First-principles data

crystal & system & theory & remark & result \\
\hline
threefold-coordinated In atom (two P neighbors, one O neighbor, one dangling bond) near the Al$_2$O$_3$/In-terminated InP(001) interface & 0.5 Å into the InP from interface 1, the upper cation-terminated (001) face of InP against Al2O3, total charge 0, reaction: In• + HCl → In-Cl + H & r²SCAN + transition-state theory with a kT/h prefactor & one path at one site in one model; the released atom ends up bonded, not free; a higher saddle may be missing; not checked against measurements & log10 of the zero-point-corrected forward rate per second (at 125 °C) 5.6; log10 of the zero-point-corrected forward rate per second (at 400 °C) 8.8 \\
O vacancy near the SiO$_2$/Si$_{0.5}$Ge$_{0.5}$(001) interface, Si$_{0.5}$Ge$_{0.5}$ coherently strained to Si & 5.7 Å into the amorphous SiO2 from interface 1, total charge 0, reaction: Si-Si + HF → Si-F + H-Si & RPBE + transition-state theory with a kT/h prefactor & one path at one site in one model; the reactants have a lower arrangement; not checked against measurements & log10 of the zero-point-corrected forward rate per second (at 125 °C) -1.6; log10 of the zero-point-corrected forward rate per second (at 400 °C) 4.6 \\
Ge-centred dangling bond with O₂Ge back-bonds near the interface of GeO$_2$ on Ge(001), model #2 & 1.1 Å into the amorphous GeO2 from interface 1, total charge 0, reaction: Ge-H + H′2 → Ge-H′ + HH′ & RPBE + transition-state theory with a kT/h prefactor & one path at one site in one model; not checked against measurements & log10 of the zero-point-corrected forward rate per second (at 125 °C) -20.9; log10 of the zero-point-corrected forward rate per second (at 400 °C) -6.9; log10 of the zero-point-corrected reverse rate per second (at 125 °C) -13.0; log10 of the zero-point-corrected reverse rate per second (at 400 °C) -2.2 \\
intact Si–O bond near the interface of monoclinic-phase HfO$_2$(001) on amorphous SiO$_2$ & 0.6 Å into the amorphous SiO2 from interface 1, total charge 0, reaction: Si-O + HF → Si-F + H-O & RPBE + transition-state theory with a kT/h prefactor & one path at one site in one model; the bonds that change differ from those named; an end point may not be fully relaxed; not checked against measurements & log10 of the zero-point-corrected forward rate per second (at 125 °C) -9.7; log10 of the zero-point-corrected forward rate per second (at 400 °C) -0.2 \\
O vacancy near the SiO$_2$/Si$_{0.75}$Ge$_{0.25}$(001) interface, Si$_{0.75}$Ge$_{0.25}$ coherently strained to Si & 0.9 Å into the Si0.75Ge0.25 from interface 1, total charge 0, reaction: Si-Si + H2O → Si-OH + H-Si & RPBE + transition-state theory with a kT/h prefactor & one path at one site in one model; the bonds that change differ from those named; the reactants have a lower arrangement; not checked against measurements & log10 of the zero-point-corrected forward rate per second (at 125 °C) 7.6; log10 of the zero-point-corrected forward rate per second (at 400 °C) 10.0 \\
N vacancy near the Si$_3$N$_4$/Al$_{0.25}$Ga$_{0.75}$N interface, polar faces of Al$_{0.25}$Ga$_{0.75}$N & 5.3 Å into the amorphous Si3N4 from interface 2, the N face, (000-1), of Al0.25Ga0.75N against Si3N4, total charge +2, reaction: H in the N vacancy → the vacancy + H on a nearby anion & HSE06 + transition-state theory with a kT/h prefactor & one path at one site in one model; a route with other bond changes is lower; not checked against measurements & log10 of the zero-point-corrected forward rate per second (at 125 °C) -8.5; log10 of the zero-point-corrected forward rate per second (at 400 °C) 0.5 \\
an O vacancy near the interface of SiO2 on the polar faces of 4H-SiC (model 3) & 1.9 Å into the amorphous SiO2 from interface 1, the Si face, (0001), of 4H-SiC against SiO2, total charge 0, reaction: Si-Si + H2 → Si-H + H-Si & r²SCAN+rVV10 + transition-state theory with a kT/h prefactor & one path at one site in one model; the reactants have a lower arrangement; not checked against measurements & log10 of the zero-point-corrected forward rate per second (at 125 °C) -9.4; log10 of the zero-point-corrected forward rate per second (at 400 °C) -0.1 \\
Ge DB (Ge_2Si back-bonded) near SiO$_2$/relaxed Si$_{0.25}$Ge$_{0.75}$(001) & 0.5 Å into the Si0.25Ge0.75 from interface 2, total charge 0, reaction: Ge-H + H′2 → Ge-H′ + HH′ & r²SCAN+rVV10 + transition-state theory with a kT/h prefactor & one path at one site in one model; the same calculation in HSE06 missed its lab check & log10 of the zero-point-corrected forward rate per second (at 125 °C) -23.4; log10 of the zero-point-corrected forward rate per second (at 400 °C) -8.4; log10 of the zero-point-corrected reverse rate per second (at 125 °C) -14.0; log10 of the zero-point-corrected reverse rate per second (at 400 °C) -2.8 \\
O dangling bond (backed by one Hf) near the interface of amorphous HfO$_2$ on monolayer WS$_2$ & 1.4 Å into the amorphous HfO2 from interface 1, total charge 0, reaction: O-H → bare O + H on a nearby anion & HISS + transition-state theory with a kT/h prefactor & one path at one site in one model; not checked against measurements & log10 of the zero-point-corrected forward rate per second (at 125 °C) 3.0; log10 of the zero-point-corrected forward rate per second (at 400 °C) 7.3 \\
regular O site near the amorphous Al$_2$O$_3$/SnO(001) interface & 1.5 Å into the amorphous Al2O3 from interface 2, total charge +1, reaction: O-H → H on another O, sought towards the channel's middle & HSE06+D3(BJ) + transition-state theory with a kT/h prefactor & one path at one site in one model; not checked against measurements & log10 of the zero-point-corrected forward rate per second (at 125 °C) -5.9; log10 of the zero-point-corrected forward rate per second (at 400 °C) 2.0; log10 of the zero-point-corrected reverse rate per second (at 125 °C) -8.2; log10 of the zero-point-corrected reverse rate per second (at 400 °C) 0.7 \\
a Si dangling bond (backed by three O) near the interface of SiO2 on Si(001) & 3.1 Å into the amorphous SiO2 from interface 1, total charge 0, reaction: Si-H → bare Si + H on a nearby anion & RPBE + transition-state theory with a kT/h prefactor & one path at one site in one model; the same calculation in HSE06 missed its lab check & log10 of the zero-point-corrected forward rate per second (at 125 °C) -27.9; log10 of the zero-point-corrected forward rate per second (at 400 °C) -11.0; log10 of the zero-point-corrected reverse rate per second (at 125 °C) 2.0; log10 of the zero-point-corrected reverse rate per second (at 400 °C) 6.7 \\
Si DB backed by three Si atoms near the Si(001)/HfO$_2$ interface & 0.6 Å into the Si from interface 1, the upper (001) face of Si against HfO2, total charge -1, reaction: Si-H → H in one of that atom's back bonds & r²SCAN + transition-state theory with a kT/h prefactor & one path at one site in one model; a carrier stays in the bands, so the reacting atoms have another charge; the same calculation in HSE06 missed its lab check & log10 of the zero-point-corrected forward rate per second (at 125 °C) -4.4; log10 of the zero-point-corrected forward rate per second (at 400 °C) 2.9 \\
Ga DB (As_2O back-bonded) near Al$_2$O$_3$/In$_{0.5}$Ga$_{0.5}$As(001) with cation termination & 0.5 Å into the In0.5Ga0.5As from interface 2, the lower cation-terminated (001) face of In0.5Ga0.5As against Al2O3, total charge 0, reaction: Ga-Cl + H2O → Ga-OH + HCl & HISS + transition-state theory with a kT/h prefactor & one path at one site in one model; not checked against measurements & log10 of the zero-point-corrected forward rate per second (at 125 °C) -6.6; log10 of the zero-point-corrected forward rate per second (at 400 °C) 1.6 \\
a Ga dangling bond (backed by three N) near the interface of Al2O3 on Al0.25Ga0.75N(0001) & 0.9 Å into the Al0.25Ga0.75N from interface 1, the Ga face, (0001), of Al0.25Ga0.75N against Al2O3, total charge 0, reaction: Ga-H + NH3 → Ga-NH2 + H2 & RPBE + transition-state theory with a kT/h prefactor & one path at one site in one model; an end point may not be fully relaxed; not checked against measurements & log10 of the zero-point-corrected forward rate per second (at 125 °C) 3.8; log10 of the zero-point-corrected forward rate per second (at 400 °C) 7.7; log10 of the zero-point-corrected reverse rate per second (at 125 °C) 4.2; log10 of the zero-point-corrected reverse rate per second (at 400 °C) 8.0 \\